DFT results

1. single Ta atom adsorbed on clean TiN(111) with Ti as the outermost layer: rev-vdW-DF2 nearest-neighbor Ti distance at the saddle point of the minimum-barrier hop 2.56 angstrom, transition-state height above the clean surface's topmost atom, for the lowest-barrier hop 2.00 angstrom, Bader charge at the transition state of the lowest-barrier hop -0.62 e, absolute Hirshfeld spin moment of the adatom at the saddle point of the easiest hop 1.54 Bohr magnetons